Calculated properties

zinc-blende HgSe in F-43m, +2% biaxial strain in the (110) plane, other dimensions held by PBEsol => min. optical phonon freq. at Γ (imag. as negative) 110.3 cm-1
intermetallic Mn2CoSn in F-43m, -1.2% uniaxial strain along [111] by PBEsol (remark: doubtful) => min. optical phonon freq. at Γ (imag. as negative) 190.7 cm-1
Sr2NiZnN in P4/mmm by MACE-MPA-0 (machine-learned potential) => min. optical phonon freq. at Γ (imag. as negative) 43.38 cm-1
CsRbSeF6 in P3m1 by r2SCAN => min. optical phonon freq. at Γ (imag. as negative) 65.54 cm-1